SevenNet-l3i5 (machine-learned potential) gives Mn2Ni4HgGe [R-3m] (remark: without LO-TO splitting) a maximum zone-center phonon frequency (no LO-TO splitting) of 242 cm-1.

PBE gives In2Ga2N3As [Pm] (remark: without LO-TO splitting) a maximum zone-center phonon frequency (no LO-TO splitting) of 550 cm-1.

MACE-MPA-0 (machine-learned potential) gives Lu2YSc3O9 [P3m1] (remark: without LO-TO splitting) a maximum zone-center phonon frequency (no LO-TO splitting) of 584 cm-1.

PBEsol gives Al2NP [P3m1] (remark: without LO-TO splitting) a maximum zone-center phonon frequency (no LO-TO splitting) of 645 cm-1.